Simulation summary

Task: estimate the DFT-HSE06 result for a (100)-oriented Ba3GaSb3 surface (Pnma) (terminated by 3 Ba (out of Ba3Sb3), with 3 Sb (out of Ba3Sb3), 2 Ga, Ba3Sb3, Ba3Sb3, 2 Ga, Ba3Sb3, Ba3Sb3 and 2 Ga beneath, from the bulk band edges).
Answer: electron affinity 2.42 eV

Task: estimate the DFT-HSE06 result for a (001)-oriented K2PO3F surface (Pnma) (terminated by O (out of OF), with F (out of OF), K, P, 2 O, K, K, 2 O, P, K, OF, OF and K beneath, from the bulk band edges).
Answer: electron affinity 0.79 eV

Task: estimate the DFT-HSE06 result for a (111)-oriented BiCuO2 surface (C2/m) (O-terminated, with O and Bi2Cu2 beneath, from the bulk band edges).
Answer: electron affinity 3.30 eV

Q: What does r2SCAN+rVV10 give for a (010)-oriented Zn5Te4S surface (Imm2) (Te-terminated, with Zn and Zn beneath, from the bulk band edges)?
A: The electron affinity is 3.78 eV.

Task: estimate the DFT-r2SCAN result for a (10-1)-oriented RbCrO3Cl surface (P21/c) (Cl-terminated, with half a layer of O and CrO beneath, from the bulk band edges).
Answer: electron affinity 4.81 eV

Q: What does r2SCAN+rVV10 give for a (110)-oriented K2NaInSb2 surface (Cmce) (K-terminated, with Sb and Na beneath, from the bulk band edges)?
A: The electron affinity is 2.70 eV.

Q: What does DFT-r2SCAN give for a (01-12)-oriented InF3 surface (R-3c) (terminated by half a layer of F, with F and In beneath, from the bulk band edges)?
A: The electron affinity is 6.31 eV.

Task: estimate the DFT-r2SCAN result for a (10-11)-oriented Ba2MgB6O12 surface (R-3) (O-terminated, with O and 2 B beneath, from the bulk band edges).
Answer: electron affinity 0.93 eV

Task: estimate the r2SCAN+rVV10 result for a (201)-oriented stibnite Sb2S3 surface (Pnma) (terminated by 2 Sb, with 2 S, 2 S, S (out of SbS), Sb (out of SbS), Sb, half a layer of S and 2 S beneath, from the bulk band edges).
Answer: electron affinity 4.29 eV

Q: What does DFT-HSE06 give for a (10-11)-oriented BaGa4O7 surface (P63/m) (terminated by half a layer of O, with Ba (out of BaO2), 2 O (out of BaO2), Ga, Ga, O, half a layer of O and Ga beneath, from the bulk band edges)?
A: The electron affinity is 2.73 eV.

Task: estimate the r2SCAN+rVV10 result for the (100) surface of Y2MgSe4 (Fd-3m) (ending in half a plane of Mg over Y2Se4, from the bulk band edges).
Answer: electron affinity 3.89 eV

Task: estimate the DFT-r2SCAN result for a (010)-oriented CaZnO2 surface (Pna21) (O-terminated, with CaZn, O, O and CaZnO beneath, from the bulk band edges).
Answer: electron affinity 2.21 eV

Q: What does DFT-r2SCAN give for the (101) surface of PrPS4 (I41/acd) (ending in 3 S over 2 S, from the bulk band edges) (remark: 4f levels left out)?
A: The electron affinity is 3.47 eV.

Task: estimate the r2SCAN+rVV10 result for a (010)-oriented SeO2 surface (P212121) (Se-terminated, with O beneath, from the bulk band edges).
Answer: electron affinity 3.18 eV

Q: What does r2SCAN+U give for a (010)-oriented BaCr2(P2O7)2 surface (P-1) (terminated by half a layer of Ba, with O beneath, from the bulk band edges)?
A: The electron affinity is 2.72 eV.

Q: What does DFT-r2SCAN give for a (21-34)-oriented ZrNb3O6 surface (R-3) (ZrNb3O6-terminated, with ZrNb3O6 beneath, from the bulk band edges)?
A: The electron affinity is 2.79 eV.

Q: What does r2SCAN+U give for the (100) surface of MnCrGeO6 (P42nm) (ending in 3 O over MnCrGe, from the bulk band edges)?
A: The electron affinity is 7.17 eV.

Q: What does DFT-HSE06 give for a (301)-oriented Zn2SiO4 surface (I-42m) (terminated by O (out of ZnO), with half a layer of O, Zn (out of ZnO) and Si beneath, from the bulk band edges)?
A: The electron affinity is 4.73 eV.

Q: What does DFT-HSE06 give for a (10-11)-oriented InSiO3 surface (P-31m) (O-terminated, with O and In beneath, from the bulk band edges)?
A: The electron affinity is 3.19 eV.

Q: What does DFT-HSE06 give for a (112)-oriented Sr2Cu3O4Br2 surface (I4/mmm) (Cu2O2-terminated, with Sr beneath, from the bulk band edges)?
A: The electron affinity is 2.59 eV.

Q: What does DFT-HSE06 give for a (110)-oriented CsP7 surface (Pbcm) (terminated by 2 Cs, with P beneath, from the bulk band edges)?
A: The electron affinity is 1.69 eV.

Q: What does DFT-HSE06 give for a (110)-oriented La(CN2)F surface (Cmcm) (F-terminated, with La beneath, from the bulk band edges)?
A: The electron affinity is 2.18 eV.

Task: estimate the DFT-HSE06 result for a (010)-oriented GeO2 surface (Pna21) (O-terminated, with Ge, O and O beneath, from the bulk band edges).
Answer: electron affinity 5.48 eV

Q: What does DFT-HSE06 give for a (001)-oriented Mn(SeO3)2 surface (P21/c) (O-terminated, with Mn beneath, from the bulk band edges)?
A: The electron affinity is 5.66 eV.